## Al3InP4 (space group P-43m), point defect C_Al, an ordered alloy
DFT-HSE06 results
nearest-neighbour distance d_NN of C (neighbour: P), charge +1: 1.98 Å
carbon displacement from the lattice site in the +1 charge state: 0.02 Å
nearest-neighbour distance d_NN of C (neighbour: P), charge 0: 1.87 Å
carbon displacement from the lattice site in the 0 charge state: 0.56 Å
nearest-neighbour distance d_NN of C (neighbour: P), charge -1: 1.83 Å
carbon displacement from the lattice site in the -1 charge state: 0.86 Å